DFT results

tetragonal Ti<sub>6</sub>C<sub>2</sub>O(001) (P4<sub>2</sub>/mnm), slab thickness = 18.3 Å / MACE-MPA-0 (machine-learned potential) / surface energy per unit area: 2.8 J/m2
MgBa<sub>2</sub>AsSb, film, in (100) orientation,, thickness t ≈ 10 Å (ordered-cell indices), Ca substitution at the outermost Ba sites / HSE12s / calculated band gap E<sub>g</sub>: 1.3 eV